DFT results

Task: estimate the HSE06 hybrid DFT result for a C dopant on an O site in baddeleyite-type HfO2 (charge +1, spin 1/2, on the O site with 3 Hf at a mean 2.08 Å, about C1 symmetry, nucleus: Hf with 7 O at 2.04 to 2.24 Å, 3.14 Å from the atom with the most spin) (remark: the isotropic part lacks core polarization).
Answer: principal ¹⁷⁷Hf hyperfine value (smallest in size) 23.9 MHz, principal ¹⁷⁷Hf hyperfine value (middle in size) 24.4 MHz and principal ¹⁷⁷Hf hyperfine value (largest in size) 29.3 MHz